First-principles data

When HfSSe in P3m1 (uniaxial strain ∥ [0001]: -1.5%) is calculated with rev-vdW-DF2, the calculated direct band gap is 1.583 eV.
We ran PBEsol on ordered Sc0.25Al0.75N in P-43m and found that its calculated direct band gap is 3.618 eV.